First-principles data

Task: estimate the r²SCAN on HSE06 geometries result for a Co atom occupying a B lattice site (Co_{B}) in zinc-blende boron nitride (charge 0, spin 1, about Cs symmetry, nucleus: Co with 4 N at 1.77 to 1.79 Å, part of the defect and with the most spin).
Answer: net unpaired spin inside the atomic Voronoi polyhedron 1.529 electrons

Q: What does DFT (r2SCAN) give for an Ag atom occupying a Si lattice site (Ag_{Si}) in silicon carbodiimide nitride (Aea2) (remark: this charge state isn't settled)?
A: The Q_Bader(Ag), q = -1 is 0.95 e.

Task: estimate the harmonic transition-state theory on optB88-vdW//rev-vdW-DF2 result for the dissociation of adsorbed N2H4 into 2 adsorbed NH2 on Ir(111) at an acac precoverage of 3.1 nm⁻² (1.61 nm² cell, acac: acetylacetonate) (remark: the same calculation in rev-vdW-DF2 missed its lab check on clean surfaces' barriers; the layer rearranges into a lower form than its reference; the layer has a lower arrangement that the search missed; the search may have missed a lower arrangement of the layer).
Answer: log10(k_rev/s⁻¹) at 300 °C, per site at unit coverages 7.9

Q: What does rev-vdW-DF2 on r²SCAN+rVV10 geometries give for an Ta adatom on a free-standing 1H-MoS2 monolayer with a single top-side S vacancy, biaxially stretched by 6% (remark: not checked against measurements)?
A: The Eb(top→bottom) through the sheet, referenced to the landing site is 1.28 eV and the bottom-to-top penetration barrier (Eb) from the as-landed adsorbed state is 1.28 eV.

Q: What does DD-PBE0 on HSE06 geometries give for a P-on-In antisite defect complexed with a Mg atom occupying an In lattice site (P_{In}–Mg_{In}) in zinc-blende indium(III) phosphide (F-43m) (charge 0, spin 1/2, about C1 symmetry, nucleus: Mg with 4 P at 2.50 to 2.64 Å, part of the defect, 4.78 Å from the atom with the most spin) (remark: the isotropic part lacks core polarization)?
A: The A_iso(²⁵Mg) is 0.32 MHz and the axial component b of the ²⁵Mg hyperfine tensor (A∥ = A_iso + 2b) is -0.03 MHz.

Task: estimate the DFT (PBEsol) result for the band of the Si-O stretch of O bonded to Mo and Si (mixed with the Mo-O stretch of O bonded to Mo and Si; one mode per cell) at the reacting site after the step O-MoCl4* + BEt3 → O-MoEtCl3* + BEt2Cl (earlier: MoCl5 binds at O-H and loses Cl as HCl) on α-cristobalite SiO2(101) surface with 4.9 single silanol groups per nm² (supercell cross-section 1.6 nm²) (remark: such values missed their lab check in r2SCAN+rVV10; the product may have lower forms).
Answer: harmonic vibrational frequency 990 1/cm

Q: What does DFT (r2SCAN) give for Br trapped at a vacancy of Ni in Ni3Si (Pm-3m) (Br next to 11 Ni and 1 Si, one Si atom moved from its own site to a site of Ni)?
A: The q_Bader(Br) is -0.40 e and the QTAIM atomic basin volume of Br is 14.9 Å3.

Q: What does r²SCAN molecular dynamics give for the recoil ejection of O from the surface of (2×1) O overlayer of 0.5 ML coverage on W(110), O in threefold hollows (8.207 eV recoil of the topmost O atom (3 O-W bonds to the surface) at 25° to the outward normal, random open azimuth, 1.13 nm² supercell, 0 K, one trajectory)?
A: The local magnetic moment in the atomic spheres of the O at 6.62 fs is 0.00 μB, the local magnetic moment in the atomic spheres of the O at 13.71 fs is 0.00 μB, the local magnetic moment in the atomic spheres of the O at 25.24 fs is 1.10 μB, the local magnetic moment in the atomic spheres of the O at 40.36 fs is 1.30 μB, the local magnetic moment in the atomic spheres of the O at 61.8 fs is 1.43 μB and the local magnetic moment in the atomic spheres of the O at 88.57 fs is 1.46 μB.

Task: estimate the r²SCAN+rVV10 result for the etch step (*As)2(*AsF)GaF → the surface without it + GaF(g) (GaF leaving; once the site has reacted with 1 F2) on clean GaAs(110) (supercell cross-section 1.35 nm²) (remark: a structure isn't fully relaxed; it's only for a move to another site; the saddle may be that of another motion; so low a frequency is only rough).
Answer: TS imag. freq. (lower limit) 154 1/cm

Q: What does DD-PBE0 on HSE06 geometries give for Si on Hf's site next to Y on Hf's site in HfO2 (Pca21) (charge 0, spin 1/2, about C1 symmetry, nucleus: Si with 4 O at 1.67 to 1.71 Å, part of the defect, 2.77 Å from the atom with the most spin) (remark: a lower, rearranged state exists; the electron may be partly the host's own)?
A: The net unpaired spin inside the atomic Voronoi polyhedron is -0.002 electrons.

Task: estimate the DFT-LDA result for a periodically repeated stack of (001)-oriented TiO2 and ZrO2 layers on a common anatase lattice ((5/1) cation-plane superlattice, fully relaxed to zero stress, SG C2221, a ≤ b in the undistorted anatase setting) (remark: the same calculation in PBEsol on the r2SCAN+rVV10 structure missed its lab check).
Answer: optical dielectric constant ε_opt (E ∥ a) 6.52, electronic dielectric constant ε∞ along b 6.52 and ε∞ along c 5.83

Q: What does DFT (PBEsol) give for randomly distributed W_Ti substitutional defects in titanium mononitride (Fm-3m) (6% of Ti sites, equivalent to 2.9 per 100 total lattice sites)?
A: The root mean square deviation (RMSD) of atomic positions from the lattice sites is 0.02 Å and the largest principal lattice strain in any cell vs. the perfect crystal at the same volume (±2 points) is 0.2 %.

Q: What does ωB97M-V/SMD//B3LYP-D4 give for the aqueous oxidation of the Si-H bond of Si(CH3)3-H (a cluster model of hydrogen-rich SiC or SiCO) by peracetic acid (single-step oxidation in 1 M etchant, 3 extra water molecules treated explicitly) (remark: this method missed its lab check; probably too high, as this functional overestimates saddles with a long O-O bond)?
A: The electronic energy of the transition state relative to the separated reactants (Si-O forms, H-O forms, Si-H breaks, O-O breaks and 2 H transfers) is 87.3 kJ/mol.

Task: estimate the r²SCAN on r²SCAN+rVV10 geometries result for intact adsorbed SiCl4 on ZrO2(-111) (monoclinic, clean surface) (areal coverage of 0.75 per square nanometer) (remark: at best metastable, as a reacted form is lower).
Answer: change in the vacuum energy level from the adsorbate-free to the adsorbate-covered surface 0.91 eV

Q: What does G0W0@ωB97X-D3(BJ)//ωB97X-D3(BJ) give for gaseous Ru(C4H6) (name: (butadiene)ruthenium) (remark: not checked against measurements)?
A: The electron binding energy of occupied level 7, numbered downward from the highest with degenerate levels taken together is 13.0 eV, the electron binding energy of occupied level 8, numbered downward from the highest with degenerate levels taken together is 13.6 eV, the electron binding energy of occupied level 9, numbered downward from the highest with degenerate levels taken together is 14.6 eV, the electron binding energy of occupied level 10, numbered downward from the highest with degenerate levels taken together is 16.4 eV, the electron binding energy of occupied level 11, numbered downward from the highest with degenerate levels taken together is 17.4 eV and the electron binding energy of occupied level 12, numbered downward from the highest with degenerate levels taken together is 20.2 eV.

Task: estimate the r²SCAN on r²SCAN+rVV10 geometries result for one NH3 molecule in TiSi2O6 in the amorphous state (at one cell's bottleneck, in a ring of 1 Ti, 7 Si and 8 O atoms, centred 1.71 Å from the nearest atom of the undisturbed glass, closest contact H to O 1.98 Å) (remark: not checked against measurements; a learned potential made the glass; a lower path may be missing).
Answer: permeation energy barrier ΔE_perm (top of the easiest pathway through the glass, with the free gas as zero) 0.93 eV and diffusion activation energy ED (maximum along the most favourable pathway through the glass, measured from the most stable site) 2.38 eV

Task: estimate the r²SCAN ΔSCF on r²SCAN+rVV10 geometries result for a Hf atom (bonded to 4 N, and to O of the surface) of intact adsorbed Hf(NEtMe)4 on Ru(0001), with a quarter layer of O in hcp hollows (2×2) (coverage 0.57 per nm²) (remark: its lab check passed, but had no case like this; its calibration, in a metal, may not carry over; less sure for a transition metal in a compound).
Answer: BE(Hf 4f7/2) relative to the Fermi edge with single-line experimental calibration 15.67 eV

Q: What does HSE06 on r²SCAN geometries give for an O atom (bonded to 2 Ga and 2 Zn; 2.93 Å from the defect) at interstitial H (charge -1; as a hydroxyl; nearest metals Ga at 2.5 Å, Zn at 2.6 Å, Ga at 2.7 Å, Zn at 2.7 Å and Zn at 2.7 Å) in amorphous Ga-Zn oxide (Ga:Zn = 1:2) (remark: such values missed their lab check; a learned potential made the glass; metals trap two of the electrons, and in HSE06 such forms are almost never as stable as charge +1)?
A: The electric quadrupole coupling constant C_Q of the O-17 nucleus is 4.62 MHz.

Task: estimate the RPBE + transition-state theory with r²SCAN vibrations result for the Si vacancy on Si/W-terminated C11b WSi2(103) (ideal cut) (remark: the same calculation in r2SCAN missed its lab check on pure metals' adatoms; this ideal face wouldn't be stable in equilibrium).
Answer: log10 of the defect diffusivity perpendicular to [010] in cm²/s at 300 °C -13.0

Task: estimate the hybrid DFT (HSE06) result for a Si dangling bond (backed by three Si) near the interface of HfSiO4 on Si(001) (0.5 Å into the Si from interface 2, the lower (001) face of Si against HfSiO4, total charge 0, reaction: Si• + H2 → Si-H + H) (remark: one path at one site in one model; an end point may not be fully relaxed; this method missed its lab check).
Answer: reaction energy for infinitely separated reactants and products 1.08 eV

Q: What does PBEsol ΔSCF on HSE06 geometries give for a Ga atom (bonded to 1 O at 1.85 Å and 2 N at 1.90 to 1.91 Å; 2.3 Å from the defect's centre; 0.6 Å into the GaN from the interface at the Ga face (0001) of GaN) at an N vacancy with added F (charge +2; 1.3 Å into the GaN from the interface at the Ga face (0001) of GaN) in a stack of Al2O3 on (0001) GaN (remark: atoms' shifts narrowly missed their lab check; one small model of the interface; the glass has partly ordered)?
A: The EB(Ga 2p) − ⟨EB⟩(Ga 2p inside defect-free GaN) is 1.82 eV, the gallium 2p chemical shift excluding final-state screening, referred to the average photoemission line inside the GaN without the defect is 1.53 eV and the ΔEB(Ga 2p), final-state component, referred to the average line inside the GaN in the defect-free structure is 0.29 eV.

Task: estimate the hybrid DFT (HSE06) result for Sc on Hf's site in HfSiO4 (I41/amd) (charge +1, spin 1, about C1 symmetry) (remark: a lower, rearranged state exists).
Answer: total net spin on hafnium atoms -0.03 electrons, total net spin on oxygen atoms 2.06 electrons, total net spin on scandium atoms -0.01 electrons and total net spin on silicon atoms -0.03 electrons

Q: What does RPBE//r²SCAN+rVV10 give for the etch step CCl4(g) → CCl3 (on 1 Ir) + Cl (on 1 Ir), where the CCl3 is held only through its Cl, with no bond from its C to the surface (CCl4 breaking its C-Cl bond) on pristine IrO2(110) surface (1.20 nm^2 surface supercell) (remark: not checked against measurements)?
A: The reaction barrier with respect to the adsorbed reactant is 0.06 eV, the relative energy of the transition state, with the separated reactants as zero is -0.12 eV and the Ea,overall (largest rise from any state to a later one) is 0.06 eV.

Task: estimate the transition-state theory on HSE06-D3(BJ)//r²SCAN+rVV10 result for the etch step (*Si)GeCl3 + Cl(g) → *Si• + GeCl4(g) (Cl• breaking the last Ge-Si back bond, from the Ge side; once the site has reacted with 2 Cl2) on Si0.5Ge0.5(100)-(2×1), with one Cl on each dimer atom (at a site where one Ge atom starts bonded to Cl at 2.17, Cl at 2.18, Cl at 2.19, Si at 2.53 Å, 1.22 nm² cell) (remark: this method missed its lab check on barriers; a lower path may exist; includes the strain of a crowded layer; one random arrangement of the alloy; semilocal DFT tends to lower or remove radicals' barriers; without the halogen atom's spin-orbit coupling).
Answer: common logarithm of the reaction frequency per free site in s⁻¹ at 25 °C, gas supplied at 1 Torr -0.7, common logarithm of the reaction frequency per free site in s⁻¹ at 250 °C, gas supplied at 1 Torr 1.5 and common logarithm of the reaction frequency per free site in s⁻¹ at 600 °C, gas supplied at 1 Torr 2.7